According to transition-state theory on CCSD(T)//PBE0-D3(BJ), the gas-phase reaction Mg(OtBu)2 → Mg(OH)(OtBu) + Me2C=CH2 (remark: not checked against measurements) has a common logarithm of the unimolecular rate coefficient in the high-pressure limit (s⁻¹), 200 °C of -15.5, a common logarithm of the unimolecular rate coefficient in the high-pressure limit (s⁻¹), 300 °C of -10.2 and a common logarithm of the unimolecular rate coefficient in the high-pressure limit (s⁻¹), 400 °C of -6.5.
At the transition-state theory on ωB97M-V//PBE0-D3(BJ) level, the gas-phase reaction AsH2(hmds) → AsH + SiMe3(NHSiMe3) (hmds: bis(trimethylsilyl)amido) (remark: not checked against measurements; the products need a change of spin) shows a common logarithm of the unimolecular rate coefficient in the high-pressure limit (s⁻¹), 200 °C of -7.4, a common logarithm of the unimolecular rate coefficient in the high-pressure limit (s⁻¹), 300 °C of -3.8 and a common logarithm of the unimolecular rate coefficient in the high-pressure limit (s⁻¹), 400 °C of -1.3.
According to transition-state theory on PBE0-D3(BJ), the gas-phase reaction HfCl3(NHiPr) → HfHCl3 + HN=CMe2 (remark: not checked against measurements; the saddle lies below the separated products) has a common logarithm of the unimolecular rate coefficient in the high-pressure limit (s⁻¹), 200 °C of -5.1, a common logarithm of the unimolecular rate coefficient in the high-pressure limit (s⁻¹), 300 °C of -1.1 and a common logarithm of the unimolecular rate coefficient in the high-pressure limit (s⁻¹), 400 °C of 1.0.
At the transition-state theory on PBE0-D3(BJ) level, the gas-phase reaction Mo(OMe)6 → MoH(OMe)5 + HCHO (remark: not checked against measurements) shows a common logarithm of the unimolecular rate coefficient in the high-pressure limit (s⁻¹), 200 °C of -10.1, a common logarithm of the unimolecular rate coefficient in the high-pressure limit (s⁻¹), 300 °C of -6.0 and a common logarithm of the unimolecular rate coefficient in the high-pressure limit (s⁻¹), 400 °C of -3.1.
At the transition-state theory on CCSD(T)//PBE0-D3(BJ) level, the gas-phase reaction Ag(OMe) → AgH + HCHO (remark: not checked against measurements) shows a common logarithm of the unimolecular rate coefficient in the high-pressure limit (s⁻¹), 200 °C of 0.4, a common logarithm of the unimolecular rate coefficient in the high-pressure limit (s⁻¹), 300 °C of 2.7 and a common logarithm of the unimolecular rate coefficient in the high-pressure limit (s⁻¹), 400 °C of 4.3.
At the transition-state theory on CCSD(T)//PBE0-D3(BJ) level, the gas-phase reaction WO2(NMe2)2 → WO2H(NMe2) + MeN=CH2 (remark: not checked against measurements) shows a common logarithm of the unimolecular rate coefficient in the high-pressure limit (s⁻¹), 200 °C of -10.4, a common logarithm of the unimolecular rate coefficient in the high-pressure limit (s⁻¹), 300 °C of -6.3 and a common logarithm of the unimolecular rate coefficient in the high-pressure limit (s⁻¹), 400 °C of -3.4.
At the transition-state theory on ωB97M-V level, the gas-phase reaction Ti(nPr)4 → TiH(nPr)3 + propene (remark: not checked against measurements; the saddle lies below the separated products) shows a common logarithm of the unimolecular rate coefficient in the high-pressure limit (s⁻¹), 200 °C of -0.5, a common logarithm of the unimolecular rate coefficient in the high-pressure limit (s⁻¹), 300 °C of 1.8 and a common logarithm of the unimolecular rate coefficient in the high-pressure limit (s⁻¹), 400 °C of 3.4.
At the transition-state theory on ωB97M-V//PBE0-D3(BJ) level, the gas-phase reaction Ti(OMe)4 → TiH(OMe)3 + HCHO (remark: not checked against measurements; the saddle lies below the separated products) shows a common logarithm of the unimolecular rate coefficient in the high-pressure limit (s⁻¹), 200 °C of -12.1, a common logarithm of the unimolecular rate coefficient in the high-pressure limit (s⁻¹), 300 °C of -7.5 and a common logarithm of the unimolecular rate coefficient in the high-pressure limit (s⁻¹), 400 °C of -4.3.